According to PBE+D3, the phenacite-type germanium nitride (0001) surface (film 4.7 angstroms in thickness) (remark: doubtful: it includes the strain energy of another functional's geometry) has a surface energy of 2.12 J/m². In the lab, the (110) surface of InP (F-43m) shows a surface energy of 0.86 J/m² ((110) face, fracture surface energy). At the revTPSS level, the zinc blende indium phosphide (110) surface (film 6.3 angstroms in thickness) (remark: doubtful: it includes the strain energy of another functional's geometry) shows a surface energy of 0.63 J/m². At the r²SCAN level, the SC16 aluminum arsenide (001) surface (film 7.0 angstroms in thickness) shows a surface energy of 0.38 J/m². According to LDA, the IrSi₂ (111) surface in Fm3̄m (film 9.8 angstroms in thickness) (remark: doubtful: it includes the strain energy of another functional's geometry) has a surface energy of 1.33 J/m². As measured, In (I4/mmm) has a mean surface energy of 0.674 J/m² (high temperature, near melting point). According to r²SCAN, the face-centered tetragonal indium (001) surface (film 6.7 angstroms in thickness) has a surface energy of 0.38 J/m². At the GGA-PBE level, the L12 ZrIr₃ (111) surface (film 6.9 angstroms in thickness) shows a surface energy of 2.40 J/m². According to GGA-PBE, the ordered Ge₀.₅Si₀.₅C (112̄0) surface in R3m (film 9.5 angstroms in thickness) has a surface energy of 1.75 J/m². According to PW91, the hexagonal cadmium telluride (101̄0) surface (film 7.9 angstroms in thickness) (remark: doubtful: it includes the strain energy of another functional's geometry) has a surface energy of 0.18 J/m². According to PET-OMAD-S (machine-learned potential), the (010) surface of CdBiO2Br in P21/m (6.3 Å film) has a surface energy of 0.51 J/m². At the RPBE level, the CsKS (110) surface in F4̄3m (film 13.7 angstroms in thickness) shows a surface energy of 0.20 J/m². According to WC, the BaAgAs (112̄0) surface in P6₃/mmc (film 11.4 angstroms in thickness) has a surface energy of 0.95 J/m². At the optB88-vdW level, the Cd₂ZnTe₃ (010) surface in Imm2 (film 6.7 angstroms in thickness) (remark: doubtful: it includes the strain energy of another functional's geometry) shows a surface energy of 0.37 J/m².